DFT results

Task: estimate the HSE06 result for a neutral vacant As site (site 1 of 4) in Ga<sub>4</sub>BAs<sub>4</sub>Sb in R3m (40-atom cell, from the pure elements) (remark: doubtful: it includes the strain energy of another functional's geometry).
Answer: formation energy E<sub>f</sub> 1.71 eV

Q: What does r2SCAN give for the strontium iridium nickel antimonide SrIrNiSb<sub>2</sub> in P4/nmm?
A: The lattice parameter a is 4.583 angstrom, the cell parameter along the c axis is 10.31 angstrom, the theoretical density is 8.921 g/cm³, the ⟨d<sub>NN</sub>⟩ is 2.766 angstrom and the minimum interatomic distance is 2.593 angstrom.

Q: What does PBEsol give for a (110)-oriented BSi<sub>2</sub>As surface in I-42d (5.4 Å film)?
A: The specific surface energy is 1.59 J m⁻².

Task: estimate the PBEsol result for a (110)-oriented AgAsO<sub>3</sub> surface in C2/m (4.1 Å film).
Answer: E<sub>vac</sub> − E<sub>VBM</sub> 6.28 eV

Q: What does r2SCAN give for Sr substituting for K in rubidium potassium mercury telluride RbKHgTe in F-43m (1 in 8)?
A: The lattice parameter a is 8.476 angstrom, the average bond length at the dopant site (8 nearest neighbors) is 3.513 angstrom and the change in average atomic volume is 0.296 %.

Task: estimate the v2-sregTM result for a (11-20)-oriented surface of PdNiCu<sub>2</sub> intermetallic in R-3m (3.9 Å film).
Answer: near-Fermi-level density of states (DOS, window half-width ≈ 0.2 eV) 0.821 states/eV per atom, spin polarisation in the vicinity of the Fermi level -36.46 % and largest single-site spin moment (m<sub>max</sub>) 0.657 Bohr magnetons

Q: What does r2SCAN+SOC give for a neutral vacant Se site (next to 3 In and 1 Sn) in magnesium tin indium selenide MgSnIn<sub>4</sub>Se<sub>8</sub> in R3m (28-atom cell, from the pure elements) (remark: doubtful: it includes the strain energy of another functional's geometry)?
A: The formation energy E<sub>f</sub> is 1.02 eV.

Q: What does HSE06 give for the lead platinum fluoride PbPtF<sub>6</sub> in R-3m?
A: The theoretical E<sub>g</sub> is 3.92 eV.